Q: What does r2SCAN+SOC give for Sr<sub>3</sub>Cu<sub>2</sub>Sc<sub>2</sub>O<sub>5</sub>S<sub>2</sub> [I4/mmm, no. 139]?
A: The spin-splitting energy ΔE (VB) is 0.00 meV, the VB spin-splitting coefficient α is 0.00 eV Å, the SOC-induced conduction-band spin splitting is 0.00 meV and the SOC-induced spin-splitting parameter α (conduction band) is 0.00 eV Å.

Task: estimate the DFT-r2SCAN result for AgPd2Te3 [P-3m1].
Answer: C<sub>abs</sub>/V of a small sphere in water (400–700 nm) 17 μm²/μm³ and C<sub>abs</sub>/V of a small sphere in water (700–1350 nm) 3.3 μm²/μm³

Q: What does DFT-r2SCAN give for Tc<sub>2</sub>As<sub>3</sub> [P-1, no. 2]?
A: The reflectance dip wavelength is 520 nm and the reflectance at the local minimum of the reflection spectrum is 45 %.

Q: What does r2SCAN+U give for TlPu<sub>3</sub>Br<sub>8</sub> [R-3m, no. 166]?
A: The N(E<sub>F</sub>) is 0.59 per eV per atom.